Crystal  Symmetry  Functional  Remark  Result
tetragonal intermetallic AlSc2In  No. 123  DFT (PBEsol)  doubtful: differences from other cells or methods may come from unequal k-meshes, smearings or other settings  VRH shear modulus G 43.60 GPa; polycrystalline Young's modulus (Hill) 110.2 GPa; single-crystal elastic constant C11 138.4 GPa; single-crystal elastic constant C12 19.99 GPa; single-crystal elastic constant C13 69.72 GPa; single-crystal elastic constant C33 105.3 GPa
MgCd3STe3  R3m  PET-OMat-S (machine-learned potential)  -  VRH shear modulus G 13.49 GPa; polycrystalline Young's modulus (Hill) 36.11 GPa; single-crystal elastic constant C11 58.33 GPa; single-crystal elastic constant C12 27.84 GPa; single-crystal elastic constant C13 24.14 GPa; single-crystal elastic constant C33 66.32 GPa
tetragonal indium rhodium nickel carbide InRh2NiC  No. 123  MACE-MPA-0 (machine-learned potential)  -  VRH shear modulus G 74.02 GPa; polycrystalline Young's modulus (Hill) 198.0 GPa; single-crystal elastic constant C11 327.7 GPa; single-crystal elastic constant C12 158.9 GPa; single-crystal elastic constant C13 139.8 GPa; single-crystal elastic constant C33 297.0 GPa
trigonal cesium sodium tungsten oxide Cs3NaW2O8  No. 164  LC-ωPBE  -  VRH shear modulus G 9.71 GPa; polycrystalline Young's modulus (Hill) 25.55 GPa; single-crystal elastic constant C11 39.09 GPa; single-crystal elastic constant C12 20.64 GPa; single-crystal elastic constant C13 6.21 GPa; single-crystal elastic constant C33 63.99 GPa
Mg2Y2ZnAu3  I4mm  PET-MAD-S 1.6 (machine-learned potential)  -  VRH shear modulus G 26.90 GPa; polycrystalline Young's modulus (Hill) 71.60 GPa; single-crystal elastic constant C11 114.7 GPa; single-crystal elastic constant C12 25.76 GPa; single-crystal elastic constant C13 62.64 GPa; single-crystal elastic constant C33 113.6 GPa
monoclinic manganese vanadium cobalt silicide MnVCo6Si4  No. 12  SevenNet-0 (machine-learned potential)  doubtful: it relaxed to a cell whose proportions differ from the given one's by over 8%  VRH shear modulus G 83.00 GPa; polycrystalline Young's modulus (Hill) 224.1 GPa; ν_VRH 0.350; longitudinal sound velocity vl (polycrystalline) 7.050 km/s; transverse wave speed cT in a polycrystalline solid 3.389 km/s; θD^el 510.9 K
CuAg3  Pm-3m  EAM (force field)  -  VRH shear modulus G 38.27 GPa; polycrystalline Young's modulus (Hill) 103.7 GPa; single-crystal elastic constant C11 147.0 GPa; single-crystal elastic constant C12 104.6 GPa; single-crystal elastic constant C44 56.81 GPa; ν_VRH 0.354
YScCdAg  F-43m  PET-OMat-S (machine-learned potential)  -  VRH shear modulus G 25.81 GPa; polycrystalline Young's modulus (Hill) 68.35 GPa; single-crystal elastic constant C11 87.13 GPa; single-crystal elastic constant C12 53.60 GPa; single-crystal elastic constant C44 34.47 GPa; ν_VRH 0.324
β-magnesium pyrophosphate  No. 12  DFT (PBEsol)  -  VRH shear modulus G 67.32 GPa; polycrystalline Young's modulus (Hill) 171.3 GPa; ν_VRH 0.273; longitudinal sound velocity vl (polycrystalline) 8.271 km/s; transverse wave speed cT in a polycrystalline solid 4.625 km/s
rhombohedral hafnium aluminum carbide Hf2AlC  No. 166  PET-OMat-S (machine-learned potential)  -  VRH shear modulus G 85.72 GPa; polycrystalline Young's modulus (Hill) 211.4 GPa; single-crystal elastic constant C11 279.6 GPa; single-crystal elastic constant C12 59.95 GPa; single-crystal elastic constant C13 65.66 GPa; single-crystal elastic constant C33 247.9 GPa
cubic intermetallic Ta2WNb  No. 216  PET-OMAD-S (machine-learned potential)  -  VRH shear modulus G 32.49 GPa; polycrystalline Young's modulus (Hill) 92.26 GPa; single-crystal elastic constant C11 231.7 GPa; single-crystal elastic constant C12 172.5 GPa; single-crystal elastic constant C44 34.57 GPa; ν_VRH 0.420
MgZn2S2Te  P3m1  PET-MAD-S 1.6+D3(BJ) (machine-learned potential)  -  VRH shear modulus G 25.32 GPa; polycrystalline Young's modulus (Hill) 66.58 GPa; single-crystal elastic constant C11 100.7 GPa; single-crystal elastic constant C12 41.32 GPa; single-crystal elastic constant C13 37.42 GPa; single-crystal elastic constant C33 105.4 GPa
TiV3O6  R3  PET-OMat-S (machine-learned potential)  -  VRH shear modulus G 67.48 GPa; polycrystalline Young's modulus (Hill) 180.8 GPa; maximum phonon frequency at Γ (simulation cell) 618.4 cm-1; mixing enthalpy with respect to R-3c V2O3 and R-3c Ti2O3 -37.86 meV atom⁻¹; ν_VRH 0.340; longitudinal sound velocity vl (polycrystalline) 7.813 km/s
orthorhombic Cu2ZnSnS2Te2  No. 42  MACE-MPA-0 (machine-learned potential)  -  VRH shear modulus G 17.93 GPa; polycrystalline Young's modulus (Hill) 48.02 GPa; maximum phonon frequency at Γ (simulation cell) 271.2 cm-1; ν_VRH 0.339; longitudinal sound velocity vl (polycrystalline) 3.734 km/s; transverse wave speed cT in a polycrystalline solid 1.844 km/s
tetragonal hafnium rhodium zinc silicide HfRh4Zn2Si  No. 123  PET-MAD-S 1.6 (machine-learned potential)  -  VRH shear modulus G 78.06 GPa; polycrystalline Young's modulus (Hill) 207.5 GPa; single-crystal elastic constant C11 293.8 GPa; single-crystal elastic constant C12 121.0 GPa; single-crystal elastic constant C13 183.3 GPa; single-crystal elastic constant C33 261.4 GPa
tetragonal Cu2GaBS4  No. 121  MACE-MPA-0 (machine-learned potential)  -  VRH shear modulus G 34.99 GPa; polycrystalline Young's modulus (Hill) 92.82 GPa; single-crystal elastic constant C11 116.3 GPa; single-crystal elastic constant C12 76.38 GPa; single-crystal elastic constant C13 72.61 GPa; single-crystal elastic constant C33 127.2 GPa